Simulation summary

## NbIr (P4/mmm), Na substituting for Ir, 1 in 16
r²SCAN+SOC results
DOS within ~0.4 eV of E_F: 0.727 states/eV per atom

## AgEuP (P63/mmc, No. 194), Sb_P, 1 in 8
MACE-MPA-0 (machine-learned potential) results
energy of substitution: 0.4 eV

## MgRh4Ge6 (I-42m)
r²SCAN+SOC results
remark: doubtful: it includes the strain energy of another functional's geometry
formation energy per atom: -0.5 eV/atom

## In4PtMg (I4/mcm, No. 140), Ni_Pt, 1 in 4
r²SCAN+rVV10 results
energy of substitution: 1.5 eV